DFT results

HISS predicts that interstitial H near the SiO2/Si(110) interface (d = 5.2 Å from interface 2 into a-SiO2, bonding: 1 O (q = +1), 1 Si (q = -1)) (remark: one site in one model; the same calculation in HSE06 missed its lab check) has an ε(+1/-1) − E_VBM, Si of 1.38 eV.